Calculated properties

Li and In co-doped wurtzite ZnO (25% and 25% of cation sites, respectively), stress-free, one quasi-random Zn24Li12In12O48 cell, uniform polarization reversal through the layered hexagonal structure by PBEsol (remark: not checked against measurements) => polarization reversal barrier 46.3 meV per formula unit, energy of the polarization-reversed state with respect to the starting state, for a fixed dopant arrangement 3.8 meV per formula unit, Ps = ΔP/2 along the c axis 71.2 μC/cm2
ligand redistribution Ti(CH3)Cl3(g) + AlH(CH3)2(g) → TiH(CH3)Cl2(g) + Al(CH3)2Cl(g) by CCSD(T)//ωB97X-D3(BJ) (remark: not checked against measurements) => enthalpy change of the reaction at 298 K 22.6 kJ mol⁻¹
low-density non-crystalline InGaZnO4 (mass density 5.53 g/cm³), O atom (bonded to 1 Ga and 2 Zn; 3.48 Å from the defect) at interstitial H (charge +1; as a hydroxyl; nearest metals Ga at 2.3 Å, Zn at 2.4 Å, Zn at 2.5 Å, Zn at 2.5 Å and Ga at 2.9 Å) by r2SCAN (remark: such values missed their lab check; a learned potential made the glass) => ¹⁷O quadrupole coupling C_Q (eQV_zz/h) 5.39 MHz, quadrupolar asymmetry parameter ηQ 0.37
O2 Ti1 in P4_2/mnm, rutile-type structure, in tension along [100], other stresses relaxed by r2SCAN (remark: past the first instability in r2SCAN) => transverse strain along [010] at 2.5% tensile strain -1.5 %, transverse strain along [010] at 5% tensile strain -2.9 %, transverse strain along [010] at 7.5% tensile strain -4.1 %, transverse strain along [010] at 10% tensile strain -5.2 %, transverse strain along [010] at 12.5% tensile strain -6.1 %, transverse strain along [010] at 15% tensile strain -6.9 %
wurtzite AlN(0001) slab between two TaC(110) contacts held at equal potential, 8 cation planes thick, rock-salt TaC strained to fit the film, abrupt single-domain model, at the interface that the polarization points away from by r2SCAN+rVV10 (remark: not checked against measurements; an electrode reconstructed) => number of contacts from film Al to electrode Ta, normalized by interface area 14.4 per nm², shortest Al(film)–Ta(electrode) distance 2.72 angstrom, average contact length d_avg from aluminum in the film to tantalum in the electrode 3.09 angstrom
oxidative addition reaction Ru(CO)4 + HF → RuHF(CO)4 in the gas phase by CCSD(T)//ωB97X-D3(BJ) (remark: the same calculation in ωB97M-V missed its lab check on activation energies; its basis overbinds saddles with such heavy atoms, so the barrier is probably too low) => singlet TS enthalpy relative to isolated reactants (T = 298 K) 74.3 kJ mol⁻¹
near-interfacial H_i defect in a heterostructure of HfO2/SiO2 on Si0.5Ge0.5(001) epitaxially strained to Si, 1.3 Å into the amorphous SiO2 from interface 1, the upper (001) face of Si0.5Ge0.5 against SiO2, bonded to 1 Si at charge +1, bonded to 1 Si at charge -1 by HSE06 (remark: one site in one model) => net spin magnetic moment in charge state -1 0.00 μB, d(H–Si), shortest bond of the H atom, q = -1 1.465 angstrom, net atomic charge on the H atom from IAO population analysis, charge state -1 -0.18 e
Ni3 Si1 in Pm-3m, Hf diffusion via vacancies, starting from Hf on Ni's site and a vacancy of Ni, whose lowest pair has Hf moved to Si's site by RPBE on r2SCAN geometries (remark: not checked against measurements; an upper bound; activation energies built on it missed their lab check) => 3D migration barrier 0.99 eV, highest saddle-point energy for solute jumps, relative to the most stable solute–vacancy pair 0.07 eV
reaction TiCpCl3(g) + 7/2 SiH2Cl2(g) → TiSi2(s) + 3/2 SiCl2(g) + 5/2 C2H2(g) + 7 HCl(g) by ωB97M-V with measured sublimation enthalpies and rev-vdW-DF2's formation energy of the solid (remark: this method missed its lab check) => enthalpy of reaction at 298 K 12.09 eV
gas-phase dissociative electron attachment e⁻ + Ti(OMe)4(OMe2) → Ti(OMe)3(OMe2) + OCH3⁻ by ωB97M-V//ωB97X-D3(BJ) (remark: not checked against measurements) => thermodynamic threshold energy at 0 K 2.29 eV
Hf1 O4 Zr1 in Pc, pair made of Ta substituting for Hf and Mg substituting for Hf (Ta(Hf)–Mg(Hf)), polar orthorhombic phase, Hf and Zr in alternate (001) planes, charge -2, spin 1/2, about C1 symmetry, nucleus: O with 1 Ta at 2.01 Å and 2 Zr at 2.07 to 2.15 Å, 2.01 Å from the atom with the most spin by DD-PBE0 on HSE06 geometries => isotropic hyperfine interaction with the oxygen-17 nucleus 2.86 MHz, axial component of the ¹⁷O hyperfine tensor, (A∥ − A_iso)/2 -2.55 MHz, site spin magnetisation (Voronoi-cell integration) 0.023 electrons
bare WC(0001), ending in W, ordered monolayer of the phosphonic acid C8H19O3P (R-PO(OH)2 → RPO3H* + ½ H2, R = octyl), 4.55 molecules per nm², 1 per cell by rev-vdW-DF2 (remark: not checked against measurements) => energy change per molecule on reaction of the gas with the uncoated surface (negative if energy is released) -3.51 eV, grafting energy per unit area from the vapour onto the ungrafted surface (negative = favourable) -16.0 eV/nm², work function of the unfunctionalized surface 5.12 eV
SiCl4 adsorbed on Si-terminated NbSi2(10-12) precovered with 3.9 CH3O per nm², 1.53 nm² cell by rev-vdW-DF2 (remark: this method missed its lab check on clean surfaces) => adsorbate binding energy (negative = attractive) -0.40 eV, adsorption energy penalty vs. the clean surface (positive = weaker binding) 0.01 eV
cubic SiC (3C, F-43m) with 3.12% of the carbon atoms replaced by oxygen (1.5×10²¹ cm⁻³), periodic array of neutral dopants, at the undoped r2SCAN lattice, site symmetry 3m, no spin-orbit coupling by HSE06 on r2SCAN geometries (remark: not checked against measurements) => calculated host bandgap before doping 2.223 eV
α-Al2O3, pair made of Si substituting for Al and N substituting for O (Si(Al)–N(O)), charge +1, spin 1/2, about C1 symmetry, nucleus: O with 4 Al at 1.85 to 2.02 Å, 2.69 Å from the atom with the most spin by r2SCAN on HSE06 geometries (remark: in a test radical the isotropic part was over 25% off the all-electron value) => isotropic hyperfine interaction with the oxygen-17 nucleus -11.9 MHz, axial component of the ¹⁷O hyperfine tensor, (A∥ − A_iso)/2 -6.38 MHz
gaseous Lu(iPr-guan)3, from the crystal with space group P-1, 2 formula units per primitive cell, hypothetical packing copied from the Er analogue by rev-vdW-DF2 => permanent dipole moment 0.02 D, smallest harmonic vibrational wavenumber ν̃_min 33 cm⁻¹, average Lu–N bond length 2.317 angstrom